Formula	Symmetry	System	Method	Remark	Result
21R-SiC	-	point defect Mn(Si) (site 1 of 7), 14.3% Mn	AM05	doubtful: the moment doesn't fit the electron count, so bands are partly filled on this k-mesh	net spin moment of the cell 2.044 μB; largest spin moment on one atom 2.088 μB
6R-TaSe2	-	point defect Au(Ta) (site 1 of 2), 1 in 8	DFT-r2SCAN	-	density of states within about 0.4 eV of the Fermi level 0.511 states/eV per atom
PdCuAg6	Fmmm	-	DFT (LDA)	doubtful	density of states within about 0.4 eV of the Fermi level 0.321 states/eV per atom
Ga2Sn4BiAs	I-4, #82	-	DFT-PBEsol	-	density of states within about 0.4 eV of the Fermi level 0.148 states/eV per atom; shear modulus (Hill average) 20.59 GPa; Young's modulus (Hill average) 53.51 GPa; highest zone-centre vibration of the computed cell 222.3 cm⁻¹; energy of mixing from GaSn2Bi and GaSn2As in the I-42d structure 11.72 meV/atom; Poisson's ratio (Hill average) 0.299
Sr2NiCu	P63/mmc	(10-10) surface, 3.6 Å film	r2SCAN+rVV10	-	density of states within about 0.2 eV of the Fermi level 0.644 states/eV per atom
Y2Ni2Te	P-6m2, #187	-	r2SCAN+rVV10	-	energy of formation -0.86 eV per atom
rutile-type SiO2	-	point defect Na(Si), 1 in 16	DFT-r2SCAN	doubtful: the moment doesn't fit the electron count, so bands are partly filled on this k-mesh	net spin moment of the cell 2.31 μB; largest spin moment on one atom 0.276 μB
Pd5AgP	P4/mmm, #123	-	HSEsol	-	density of states within about 0.4 eV of the Fermi level 0.326 states/eV per atom